First-principles data

Crystal, Case, Theory, Remark, Stress-form piezoelectric constant (e33) [C/m²], Stress-form piezoelectric constant (e31) [C/m²], Stress-form piezoelectric constant (e15) [C/m²], "e31,f [C/m²]"
wurtzite Al0.67Sc0.33N with Ga on 16.7% of the cation sites, "(0001) film at -3% biaxial strain, one quasi-random Al24Sc16Ga8N48 cell, single domain", DFT (r2SCAN), not checked against measurements, 1.23, -0.74, -0.47, -1.30